Computed values

| Compound | Symmetry | Case | Functional | Result | experiment |
|---|---|---|---|---|---|
| PbSe$_{3}$TeZn$_{3}$ | Pmm2 | - | HSE | density 5.650 g/cm³; mean distance to the nearest neighbour 2.552 Å; lattice constant a 4.206 Å; lattice constant b 8.726 Å; lattice constant c 6.149 Å; mean distance from the Zn site to its 4 nearest neighbours 2.552 Å | - |
| HfMo$_{2}$ | Fd$\bar{3}$m | - | r²SCAN | density 11.44 g/cm³; mean distance to the nearest neighbour 2.823 Å; lattice constant a 7.549 Å; mean distance from the Hf site to its 16 nearest neighbours 3.164 Å | a = 7.56 Å (C15 Cu2Mg type); HfMo2 (phase not stated): density 11.5 g/cm³ (approximate) |
| Ru$_{4}$TiW$_{3}$ | I4/mmm | - | r²SCAN | density 14.10 g/cm³; mean distance to the nearest neighbour 2.642 Å; lattice constant a 4.135 Å; lattice constant c 13.83 Å; mean distance from the W site to its first shell of neighbours 2.854 Å | - |
| S$_{8}$Ta$_{2}$TiW | P2/m | - | r²SCAN+D3(BJ) | density 6.224 g/cm³; mean distance to the nearest neighbour 2.430 Å; lattice constant a 5.787 Å; lattice constant b 3.339 Å; lattice constant c 11.74 Å; β of the conventional cell 90.06 ° | - |
| AgCuHg$_{5}$ | I4mm | - | GGA-PBEsol | density 14.21 g/cm³; mean distance to the nearest neighbour 2.893 Å; lattice constant a 3.021 Å; lattice constant c 30.07 Å; mean distance from the Hg site to its 12 nearest neighbours 3.075 Å | - |
| CoRuV$_{6}$ | Pm$\bar{3}$ | under uniaxial strain of -0.5% in the [001] direction | r²SCAN | density 7.512 g/cm³; mean distance to the nearest neighbour 2.390 Å; shortest distance from Co to its first shell of neighbours 2.606 Å; longest distance from Co to its first shell of neighbours 2.619 Å; mean transverse strain 0.122 % | - |
| NbPt$_{2}$V | P4/mmm | - | GGA-PBEsol | density 15.01 g/cm³; mean distance to the nearest neighbour 2.707 Å; lattice constant a 2.726 Å; lattice constant c 23.85 Å; mean distance from the Nb site to its 12 nearest neighbours 2.801 Å | - |
| vanadium ditelluride | P6$_{3}$mc | - | r²SCAN+rVV10 | density 6.420 g/cm³; mean distance to the nearest neighbour 2.718 Å; lattice constant a 3.679 Å; lattice constant c 13.51 Å; mean distance from the V site to its 6 nearest neighbours 2.718 Å | - |
| SnReS3Se | C2/m | - | r²SCAN+D3(BJ) | density 6.356 g/cm³; mean distance to the nearest neighbour 2.442 Å; lattice constant a 24.74 Å; lattice constant b 3.332 Å; lattice constant c 6.276 Å; β of the conventional cell 104.1 ° | - |
| AlRu$_{4}$ | I4/m | - | GGA-PBEsol | density 10.61 g/cm³; mean distance to the nearest neighbour 2.631 Å; lattice constant a 5.992 Å; lattice constant c 3.760 Å; mean distance from the Ru site to its 12 nearest neighbours 2.670 Å | - |
| As$_{2}$ClHoO$_{4}$ | P4/mmm | - | GGA-PBEsol | density 6.335 g/cm³; mean distance to the nearest neighbour 2.199 Å; lattice constant a 3.609 Å; lattice constant c 8.335 Å; mean distance from the As site to its 4 nearest neighbours 2.027 Å | - |
| Hg$_{4}$Mg$_{2}$PbSe$_{7}$ | R3m | - | HSE | density 6.399 g/cm³; mean distance to the nearest neighbour 2.655 Å; lattice constant a 4.346 Å; lattice constant c 76.68 Å; mean distance from the Se site to its first shell of neighbours 2.676 Å | - |
| PbS2 | P4/nmm | - | GGA-PBEsol | density 6.965 g/cm³; mean distance to the nearest neighbour 2.750 Å; lattice constant a 3.732 Å; lattice constant c 9.291 Å; mean distance from the Pb site to its 9 nearest neighbours 3.024 Å | - |
| CuTa$_{4}$ | I4/m | - | r²SCAN | density 15.39 g/cm³; mean distance to the nearest neighbour 2.770 Å; lattice constant a 7.067 Å; lattice constant c 3.403 Å; mean distance from the Cu site to its 8 nearest neighbours 2.770 Å | - |
| TlNiRhCl6 | P-31m | - | r²SCAN+rVV10 | density 4.186 g/cm³; mean distance to the nearest neighbour 2.420 Å; lattice constant a 6.112 Å; lattice constant c 14.19 Å; mean distance from the Tl site to its 3 nearest neighbours 2.843 Å | - |
| Cs2InI5 | P4/mmm | - | HSE | density 3.993 g/cm³; mean distance to the nearest neighbour 3.227 Å; lattice constant a 8.405 Å; lattice constant c 5.977 Å; mean distance from the I site to its first shell of neighbours 2.919 Å | - |